Calculated properties

mBEEF predicts that tetragonal Sc6In2CN in P4/mmm, No. 123 (superlattice, 1/1 stacking) has a N(E) within ~0.4 eV of EF of 0.368 states/eV per atom.